{"formula": "WPd2In", "sg": "P4/mmm", "xc": "DFT-PBEsol", "softest optical mode frequency at q = 0 (negative if unstable) [cm-1]": 85.85}
{"formula": "HgSc2Se4", "sg": "P-42m", "xc": "B1WC", "softest optical mode frequency at q = 0 (negative if unstable) [cm-1]": 25.28}
{"formula": "Sr2CuZn", "sg": "R3m", "case": "+1.2% uniaxial strain along [11-20]", "xc": "DFT-r2SCAN", "remark": "without LO-TO splitting", "top zone-centre optical mode [cm-1]": 168}
{"formula": "2H-SiC", "sg": "P63mc", "case": "+2.4% biaxial strain in the (11-20) plane", "xc": "r2SCAN+D4", "E_strain [meV per atom]": 20.88, "average of the two in-plane principal stresses (tension taken as positive) [GPa]": 13.07}
{"formula": "Hf2TiSiC4", "sg": "P3m1", "xc": "DFT-r2SCAN", "remark": "without LO-TO splitting", "top zone-centre optical mode [cm-1]": 768}
{"formula": "RuGe2", "sg": "C2/m", "case": "-0.5% uniaxial strain along [100]", "xc": "PET-MAD-S 1.6 (machine-learned potential)", "remark": "without LO-TO splitting", "top zone-centre optical mode [cm-1]": 317}
{"formula": "IrNi2GaB", "sg": "P4/mmm", "xc": "DFT-PBEsol", "softest optical mode frequency at q = 0 (negative if unstable) [cm-1]": 51.31}
{"formula": "CdIn2SiO6", "sg": "R-3", "xc": "PBEsol+D3", "conduction-band effective mass [m0]": 0.20}
{"formula": "WTaPd4", "sg": "P4/mmm", "xc": "PET-OMAD-S (machine-learned potential)", "elastic constant C44 [GPa]": 106.4, "Poisson's ratio (Hill)": 0.325, "polycrystalline longitudinal sound velocity [km s⁻¹]": 4.809, "S-wave velocity of the polycrystalline material [km s⁻¹]": 2.450, "Debye temperature (elastic) [K]": 330.5}
{"formula": "Si5C3", "sg": "R3m", "case": "-2% uniaxial strain along [0001]", "xc": "WC", "electronic density of states near the Fermi level (within about 0.2 eV) [states/eV per atom]": 0.151}
{"formula": "InFeB2O6", "sg": "R-3", "case": "+2% uniaxial strain along [11-20], other dimensions held", "xc": "DFT-PBEsol", "remark": "not the ground state; without LO-TO splitting", "top zone-centre optical mode [cm-1]": 1190}
{"formula": "RhPt2Al4", "sg": "R-3m", "xc": "DFT-r2SCAN", "electronic density of states near the Fermi level (within about 0.2 eV) [states/eV per atom]": 0.134}
{"formula": "NbW2MoSi8", "sg": "Cmmm", "xc": "PBEsol+DMFT", "maximum dynamically screened moment of a d shell in the paramagnetic state [μB]": 0.130, "maximum instantaneous local moment of a d shell [μB]": 1.702, "mass enhancement factor": 1.048}
{"formula": "PbSnZn2Te4", "sg": "I-4", "xc": "DFT-PBEsol", "remark": "doubtful: the cell is unstable against strain in DFT", "elastic constant C11 [GPa]": 54.76, "elastic constant C12 [GPa]": 40.61, "elastic constant C13 [GPa]": 31.80, "elastic constant C33 [GPa]": 23.30, "elastic constant C44 [GPa]": 3.54}
{"formula": "Hf2V2N3", "sg": "I4/mmm", "xc": "MACE-MPA-0 (machine-learned potential)", "E_f [eV/atom]": -1.3}
{"formula": "MgCrO4 (magnesium chromate(VI))", "sg": "Cmcm", "xc": "SCAN", "E_f [eV/atom]": -2.3, "measured": "MgCrO4 (phase not stated): formation enthalpy -321.1 kcal/mol (298 K)"}
{"formula": "Mg4N2BrI", "sg": "R-3m", "xc": "DFT-r2SCAN", "E_f [eV/atom]": -1.0}
{"formula": "Hf2SnS4Se2", "sg": "Cm", "xc": "r2SCAN+D3(BJ)", "conduction-band effective mass [m0]": 0.50}
{"formula": "BaO (baria)", "sg": "P63/mmc", "xc": "DFT-HSE06", "calculated smallest direct gap [eV]": 3.462, "measured": "BaO (NaCl type, Fm-3m): smallest direct gap 3.98 eV (single crystal, 2 K, direct gap at X point)"}
{"formula": "CsLiGeF6", "sg": "P312", "case": "-3% biaxial strain in the (0001) plane", "xc": "DFT-r2SCAN", "calculated smallest direct gap [eV]": 7.298}
{"formula": "MgCdZnO3", "sg": "Cm", "xc": "r2SCAN+D3(BJ)", "remark": "doubtful", "orientationally averaged effective hole mass (harmonic average) [m0]": 0.727}
{"formula": "HgTa2O6", "sg": "Imm2", "xc": "DFT-PBEsol", "remark": "without LO-TO splitting", "top zone-centre optical mode [cm-1]": 919}
{"formula": "Sn6SiGe5", "sg": "Cm", "xc": "GFN1-xTB (tight binding)", "cell volume per atom [A^3/atom]": 28}
{"formula": "Mg3ScGaO6", "sg": "R3m", "xc": "DFT-PBEsol", "elastic constant C13 [GPa]": 96.63, "elastic constant C33 [GPa]": 230.0, "elastic constant C44 [GPa]": 55.74, "Poisson's ratio (Hill)": 0.325, "polycrystalline longitudinal sound velocity [km s⁻¹]": 7.778, "S-wave velocity of the polycrystalline material [km s⁻¹]": 3.962}